Task: estimate the r²SCAN result for an Y2C/3C-SiC(001) stack.
Answer: interface energy 0.74 J/m2

Q: What does r²SCAN give for CoSi on Si(001), with segregated Ge?
A: The interface energy is 1.53 J/m2.

Task: estimate the r²SCAN result for an IrGa/c-BN(001) stack.
Answer: interface energy 3.95 J/m2

Q: What does r²SCAN give for a La3In/H-terminated diamond(111) stack?
A: The interface energy is -0.23 J/m2.